Computed values

crystal & space group & theory & result \\
\hline
Ni5Sn12 & P4/mmm & r²SCAN & density ρ 7.92 g/cm³; formation energy ΔEcp relative to the most competing phases 31 meV atom⁻¹; cohesive energy 3.76 eV atom⁻¹; DOS(EF) 0.38 per eV per atom \\
hexagonal Ta7MoN8 & P-6m2, #187 & GGA-PBEsol & bulk modulus K 365 GPa \\